With GFN1-xTB (tight binding), we obtain for 10H-SiC (P3m1, No. 156) (at p = 15 GPa) an electron effective mass m* of 0.59 mₑ. Experiment gives SiC (6H, P63mc) at ambient pressure an electron mass of 0.61 m_e.